DFT results

Calculations on the boron dopant replacing silicon at site 8 of atomic plane 5 (coordinated by 4 Si) at the interface between silicon and amorphous Ti0.50Si0.50, wide sample 1 with a tunnelling model on r²SCAN (our DFT code, on VASP's structure) yield a log10 of the specific contact resistivity in Ω·cm² of -9.08.

With a tunnelling model on r²SCAN (VASP, relaxed), we obtain for the indium impurity occupying silicon site 3 in plane 2, surrounded by 4 Si, at an amorphous Ti0.33Si0.67 contact on silicon (sample 4) a log10 of the specific contact resistivity in Ω·cm² of -9.31.